bare molybdenum (110) substrate, band of the antisymmetric Mo-O stretch of O bonded to C and three Mo (one mode per cell) at the reacting site before the step OMe* → H2C=O* + H* (earlier: OMe is adsorbed alone), simulation cell of 1.1 nm² / GGA-PBEsol (remark: such values missed their lab check in r2SCAN+rVV10) / harmonic wavenumber 321 cm-1
hydroxylated α-cristobalite SiO2(101) (single silanols, 4.9 OH/nm²), band of the skeletal bend at N bonded to two C, Hf and Mg (mixed with the Hf-N stretch of N bonded to two C, Hf and Mg; one mode per cell) at the reacting site after the step Mg-O-H* + Hf(NMe2)4 → Mg-O-Hf(NMe2)3* + HNMe2 (earlier: MgCp2 binds at O-H and loses Cp as CpH, then H2O replaces the grafted group's Cp with OH, releasing CpH), simulation cell of 1.6 nm² / GGA-PBEsol (remark: such values missed their lab check in r2SCAN+rVV10; the product may have lower forms) / harmonic wavenumber 477 cm-1
4H-SiC, Mg substitutional on Si, 4H polytype, charge -1, nearly C3v symmetry, local vibrational mode: the highest of 4, mostly of atoms other than the defect's Mg, in a phonon gap / PBEsol at r2SCAN's lattice (remark: its lab check passed, but had no case like this) / harmonic wavenumber (96-site cell, one k-point) 690 cm-1
hexagonal BN, Al substitutional on B next to a C substitutional on B, at the measured lattice, charge -1, C1 symmetry, local vibrational mode: the only one / HSE (remark: the defect's name may not fit its relaxed structure; may lie within the host's longitudinal optical band) / harmonic wavenumber 1591 cm-1
α-quartz GeO2 [No. 152], Si substitutional on Ge, charge 0, C2 symmetry, local vibrational mode: the 9th highest of 10, in a phonon gap / r²SCAN (remark: its lab check passed, but had no case like this) / harmonic wavenumber 376 cm-1 / harmonic wavenumber (³⁰Si in place of ²⁸Si at the defect's Si) 374 cm-1
zinc-blende AlAs [F-43m], interstitial H next to interstitial H, charge 0, nearly D2d symmetry, local vibrational mode: the highest of 3, mainly a stretch of H-H / r²SCAN / harmonic wavenumber 3949 cm-1 / harmonic wavenumber (64-site cell, one k-point) 3967 cm-1 / harmonic wavenumber (D in place of H at both of the defect's H) 2794 cm-1
hydroxylated monoclinic ZrO2(001) (bridging OH density 7.5 nm⁻²), gain peak (mostly the O-H stretch of hydrogen-bonded OH bonded to two Zr; the lower in wavenumber of 2 such) in the infrared difference spectrum (after less before, reacting groups only, field normal to the surface, 20 cm-1 line width) of the step O-H* + SiMe3(NMe2) → O-SiMe3* + HNMe2, simulation cell of 1.1 nm² / r2SCAN+rVV10 (remark: such values missed their lab check in r2SCAN+rVV10; the product may have lower forms) / harmonic wavenumber 3373 cm-1
wurtzite GaN, Li substitutional on Ga next to a P substitutional on N, charge -2, C3v symmetry, local vibrational mode: the 3rd highest of 7, mostly of atoms other than the defect's Li, 2-fold degenerate / r²SCAN (remark: may lie within the host's longitudinal optical band) / harmonic wavenumber 751 cm-1
bare aluminum (111) substrate, band of the Mo-Cl stretch of Cl bonded to Mo (mixed with the Al-Cl stretch of Cl bonded to Al and Mo; one mode per cell) at the reacting site after the step MoO2Cl2 → MoO2Cl* + Cl*, simulation cell of 1.1 nm² / GGA-PBEsol (remark: such values missed their lab check in r2SCAN+rVV10; the product may have lower forms) / harmonic wavenumber 376 cm-1
ordered Hf0.5Zr0.5O2 [No. 7], N substitutional on O next to a Si substitutional on Hf, polar orthorhombic phase, Hf and Zr in alternate (001) planes, charge +2, at a 4-fold site of O, C1 symmetry, local vibrational mode: the 4th highest of 4 / r²SCAN (remark: its lab check passed, but had no case like this) / harmonic wavenumber 831 cm-1 / harmonic wavenumber (¹⁵N in place of ¹⁴N at the defect's N) 831 cm-1 / harmonic wavenumber (³⁰Si in place of ²⁸Si at the defect's Si) 827 cm-1
NH2/NH-terminated β-Si3N4(0001) (6.0 NH2 nm⁻², 6.0 NH nm⁻²), gain peak (mostly the N-H stretch of hydrogen-bonded NH2 bonded to Hf and Si) in the infrared difference spectrum (after less before, reacting groups only, field normal to the surface, 20 cm-1 line width) of the step N-H* + HfI4 → N-HfI3* + HI, simulation cell of 1.5 nm² / r2SCAN+rVV10 (remark: such values missed their lab check in r2SCAN+rVV10; the product may have lower forms) / harmonic wavenumber 3204 cm-1
otherwise adsorbate-free Si(001)(2×1), band of the Sn-H stretch of SnH bonded to three Si (one mode per cell) at the reacting site before the step H* + H* → H2(g) (at the two atoms of one dimer (Si-H and Sn-H)), simulation cell of 2.4 nm² / r2SCAN+rVV10 / harmonic wavenumber 1877 cm-1 / anharmonic wavenumber (Morse estimate) 1808 cm-1 / harmonic wavenumber with D in place of H 1333 cm-1
amorphous InGaZnO4 surface with 6.9 OH groups per nm², band of the scissor of CH2 bonded to C and N (mixed with the antisymmetric deformation of CH3 bonded to C; 2 modes per cell) at the reacting site before the step O-SiH2(NEt2)* + H2O → O-SiH2(OH)* + HNEt2 (earlier: SiH2(NEt2)2 binds at O-H and loses NEt2 as HNEt2), simulation cell of 1.2 nm² / rev-vdW-DF2 (remark: such values missed their lab check in r2SCAN+rVV10; one small patch, and a learned potential made the glass) / harmonic wavenumber (intensity-weighted mean) 1451 cm-1
hydroxylated monoclinic HfO2(-111) with terminal and bridging OH densities of 2.3 and 2.3 nm⁻² respectively, band of the antisymmetric Ru-C stretch of CH bonded to two C and Ru (one mode per cell) at the reacting site after the step O-H* + Ru(EtCp)(dmpd) → O-Ru(EtCp)* + Hdmpd (dmpd = 2,4-dimethylpentadienyl), simulation cell of 1.3 nm² / r2SCAN+rVV10 (remark: such values missed their lab check in r2SCAN+rVV10; the product may have lower forms) / harmonic wavenumber 476 cm-1 / harmonic wavenumber with D in place of H 442 cm-1
bare cobalt (0001) substrate, band of the skeletal bend at C bonded to two C, Co and N (mixed with the skeletal bend at CH bonded to two C and Co; the 2nd highest in wavenumber of 3 such; one mode per cell) at the reacting site after the step aniline → NHPh* + H* (aniline dissociates at a bond to H), simulation cell of 0.8 nm² / GGA-PBEsol (remark: such values missed their lab check in r2SCAN+rVV10; the product may have lower forms) / harmonic wavenumber 482 cm-1
cubic GaAs, Ga-on-As antisite next to a N substitutional on As, charge 0, Cs symmetry, local vibrational mode: the highest of 3 / RPBE at r2SCAN's lattice (remark: the ground state's spin is unsure; another spin is lower in r2SCAN) / harmonic wavenumber (64-site cell, one k-point) 456 cm-1